Calculated properties

With r2SCAN with HSE06 band edges, we obtain for O on N's site in Ba3ZnON2 (P4/mmm) (in the growth that favours it most) (remark: further charges may be stable) an E$_{f}$(q = +1, E$_{F}$ = E$_{VBM}$) of -0.40 eV and an E$_{f}$(q = 0, E$_{F}$ = E$_{VBM}$) of 0.89 eV.

With r2SCAN with HSE06 band edges, we obtain for a Si substitutional on vanadium ($\mathrm{Si_{V}}$) in columbite-type MgO$_{6}$V$_{2}$ (in the growth that favours it most) (remark: further charges may be stable) an E$_{f}$(q = 0, E$_{F}$ = E$_{VBM}$) of 2.66 eV and an E$_{f}$(q = -1, E$_{F}$ = E$_{VBM}$) of 4.03 eV.

Calculations on As on the Te site ($\mathrm{As_{Te}}$) in trigonal AgAsO$_{6}$Te (No. 163) (in equilibrium with the phases into which the crystal would decompose) with r2SCAN with HSE06 band edges (remark: further charges may be stable) yield an E$_{f}$(q = 0, E$_{F}$ = E$_{VBM}$) of 0.94 eV and an E$_{f}$(q = -1, E$_{F}$ = E$_{VBM}$) of 1.61 eV.

With r2SCAN with HSE06 band edges, we obtain for Cu in an interstitial position ($\mathrm{Cu_{i}}$) in orthorhombic Au$_{2}$O$_{3}$ (No. 43) (in equilibrium with the phases into which the crystal would decompose) an E$_{f}$(q = +2, E$_{F}$ = E$_{VBM}$) of 0.11 eV.

With r2SCAN with HSE06 band edges, we obtain for a Ni substitutional on Zr ($\mathrm{Ni_{Zr}}$) in polar orthorhombic O$_{2}$Zr (in the growth that favours it most) (remark: further charges may be stable) an E$_{f}$(q = +2, E$_{F}$ = E$_{VBM}$) of 0.53 eV and an E$_{f}$(q = +1, E$_{F}$ = E$_{VBM}$) of 1.64 eV.

With r2SCAN with HSE06 band edges, we obtain for a Mg substitutional on Ca ($\mathrm{Mg_{Ca}}$) in tetragonal CaO$_{4}$Se (No. 88) (in equilibrium with the phases into which the crystal would decompose) (remark: further charges may be stable) an E$_{f}$(q = +1, E$_{F}$ = E$_{VBM}$) of 0.20 eV.

Calculations on interstitial Ca in Ca3WO6 (P21/c) (in the growth that favours it most) with r2SCAN with HSE06 band edges (remark: further charges may be stable) yield an E$_{f}$(q = +1, E$_{F}$ = E$_{VBM}$) of 0.00 eV.

With r2SCAN with HSE06 band edges, we obtain for a Sn substitutional on Hf ($\mathrm{Sn_{Hf}}$) in ferroelectric orthorhombic HfO$_{2}$ (in the growth that favours it most) (remark: further charges may be stable) an E$_{f}$(q = 0, E$_{F}$ = E$_{VBM}$) of 0.53 eV, an E$_{f}$(q = -1, E$_{F}$ = E$_{VBM}$) of 5.22 eV and an E$_{f}$(q = -2, E$_{F}$ = E$_{VBM}$) of 9.49 eV.

With r2SCAN with HSE06 band edges, we obtain for a Nb substitutional on Zr ($\mathrm{Nb_{Zr}}$) in triclinic N$_{2}$OZr$_{2}$ (No. 1) (site 1a at 0.0 0.49 0.51, in the growth that favours it most) (remark: further charges may be stable) an E$_{f}$(q = +1, E$_{F}$ = E$_{VBM}$) of -1.48 eV.

With r2SCAN with HSE06 band edges, we obtain for a native Al interstitial ($\mathrm{Al_{i}}$) in rhombohedral ordered Ga$_{0.5}$Al$_{0.5}$P (No. 160) (in the growth that favours it most) (remark: further charges may be stable) an E$_{f}$(q = +1, E$_{F}$ = E$_{VBM}$) of 1.87 eV.

Calculations on La on Y's site in A-type Y2O3 (P-3m1) (in the growth that favours it most) with r2SCAN with HSE06 band edges yield an E$_{f}$(q = +1, E$_{F}$ = E$_{VBM}$) of -0.20 eV, an E$_{f}$(q = 0, E$_{F}$ = E$_{VBM}$) of 0.33 eV, an E$_{f}$(q = -1, E$_{F}$ = E$_{VBM}$) of 5.80 eV and an E$_{f}$(q = -2, E$_{F}$ = E$_{VBM}$) of 11.33 eV.

Calculations on an Al substitutional on Hf ($\mathrm{Al_{Hf}}$) in triclinic ordered Hf$_{0.25}$Ti$_{0.75}$O$_{2}$ (No. 2) (in the growth that favours it most) with r2SCAN with HSE06 band edges yield an E$_{f}$(q = 0, E$_{F}$ = E$_{VBM}$) of 1.96 eV and an E$_{f}$(q = -1, E$_{F}$ = E$_{VBM}$) of 2.92 eV.